Neutral Hf_Co in HfCoPtIn (R3m, no. 160) (supercell of 32 atoms) was studied in HSE06, where its DOS near EF (about ±0.4 eV) equals 0.180 states/eV per atom, its spin polarization around the Fermi energy equals 49.00 %, its net magnetic moment of the simulation cell (spin only) equals 4.237 μB and its maximum spin magnetic moment on a single atom equals 1.879 μB. Within rVV10, neutral Mo_Te in Mo₂SSe₂Te (R3m, no. 160) (24-atom simulation cell, with respect to the elemental phases) is found to have a ΔEf of 3.59 eV. BaMnPtO6 (P312) was studied in HISS, where its computed electronic band gap equals 1.52 eV. Within PBEsol, Zn_Cu (7-fold site) in SrHfCu₄Al₂ (P6̄m2, no. 187) (on 1 of 16 sublattice sites) is found to have a substitutional energy of -0.06 eV. LuSc3CS3 (Amm2) was studied in PET-OMAD-S (machine-learned potential), where its G_Hill equals 68.75 GPa, its E_VRH equals 170.0 GPa, its highest zone-center phonon frequency of the computed cell equals 467.3 cm^-1, its mixing energy relative to Sc₄CS₃ and Lu₄CS₃ in the Cmmm structure equals 8.490 meV atom⁻¹, its Poisson's ratio νH in the Hill approximation equals 0.237 and its polycrystalline longitudinal elastic wave velocity vl equals 6.147 km s⁻¹. A (110)-oriented film of ScPt (with a thickness of about 14 Å) was studied in PBEsol, where its workfunction equals 3.67 eV. Within HSE06, 15R-SiC (R3m) is found to have a computed widest DOS gap near the Fermi level EF of 2.878 eV and a computed occupied-unoccupied gap of 2.878 eV. In experiments on SiC (R3m), the band gap is 2.99 eV (15R, indirect). Neutral Vac_Ti in TiRu₂IrCo₄ (C2/m, no. 12) (32-atom simulation cell, with respect to the elemental phases) was studied in PBEsol (remark: doubtful: the cell isn't fully relaxed), where its ΔEf equals 3.63 eV. Within HSE06, a neutral W vacancy (next to 7 Ta and 1 W) in Ta13W3 (Amm2) (32-atom cell, W-rich) (remark: doubtful: it includes the strain energy of another functional's geometry) is found to have a ΔEf of 3.42 eV. Within r2SCAN, SrGeV₂O₈ (C2/m, no. 12) is found to have a formation energy per atom of -2.61 eV per atom. Ag_Au (next to 2 Au and 10 Cu) in Au₃Cu₁₃ (Amm2, no. 38) (on 1 of 6 sublattice sites) was studied in HSE06, where its DOS near EF (about ±0.4 eV) equals 0.231 states/eV per atom. the MnCoGa (110) surface (I4mm, no. 107) (8.3 Å thin film) was studied in PBEsol, where its workfunction equals 4.90 eV. Within TM, Ti₄C₃S (P6₃/mmc, no. 194) is found to have a DOS near EF (about ±0.4 eV) of 0.278 states/eV per atom. Fe₃O₄ (Amm2, no. 38) was studied in r2SCAN+rVV10, where its DOS near EF (about ±0.4 eV) equals 0.294 states/eV per atom and its maximum spin magnetic moment on a single atom equals 3.800 μB. Measurements on Fe3O4 (Fd-3m) find an ordered moment of 3.82 μB (for Fe, A site, polarized neutron diffraction). Within HISS, Sc₂Zr₂Se₃S₃ (Pm, no. 6) is found to have a DOS near EF (about ±0.4 eV) of 0.203 states/eV per atom and a mixing energy relative to ScZrSe₃ and ScZrS₃ in the P6̄c2 structure of 3.763 meV atom⁻¹. Neutral Nᵢ in Ga₇N₂P₃As₂ (P1, no. 1) (supercell of 28 atoms) was studied in PBEsol (remark: doubtful: the moment doesn't fit the electron count, so bands are partly filled on this k-mesh), where its net magnetic moment of the simulation cell (spin only) equals 0.592 μB and its maximum spin magnetic moment on a single atom equals 0.072 μB.